Simulation summary

Tl5Cl2Br3 in C2/m was studied in GGA-PBEsol, where its cell volume per atom equals 33.8 Å³ per atom.

Within r2SCAN+D4, Ca3N2 in R-3c is found to have an ε∞ (isotropic average) of 5.982 and a static refractive index n(0) averaged over directions of 2.446.

Within PET-OMAD-S (machine-learned potential), CdCaTe2 in P4/mmm, tetragonal is found to have an E_f of -0.92 eV/atom.

Within MACE-MPA-0 (machine-learned potential), AuInPd in R-3m, rhombohedral is found to have an E_f of -0.21 eV/atom.

Within r²SCAN, AgAuCuSbTe4 in P222, orthorhombic is found to have a density of states within about 0.2 eV of the Fermi energy of 0.634 states/eV per atom.

Within vdW-DF3-opt1, Nb2TaMo3 in Cmm2, orthorhombic is found to have a density of states within about 0.2 eV of the Fermi energy of 0.706 states/eV per atom.

Within HSE, CaAl2Se4 in I-4 is found to have a bulk modulus B of 24 GPa.

Within HSE, ordered In0.2Ga0.2Al0.6Sb in Imm2, orthorhombic is found to have an E_f of -0.26 eV/atom.

Within HSE, Rb4BiAsSb4 in Fmm2, orthorhombic is found to have a cell volume per atom of 43.8 Å³ per atom.

HfAg2 in P4/nmm, tetragonal (at 7.5 GPa) was studied in HSE, where its lowest Γ-point phonon frequency excluding acoustic modes (imaginary reported as negative) equals 71.47 1/cm.

Within GGA-PBEsol, RbTlTeSe4 in Cm, monoclinic (remark: doubtful) is found to have an ε∞ (isotropic average) of 13.63 and a static refractive index n(0) averaged over directions of 3.692.

ordered Ga0.25In0.75P0.25As0.75 in Cm, monoclinic was studied in HSE, where its cell volume per atom equals 26.3 Å³ per atom.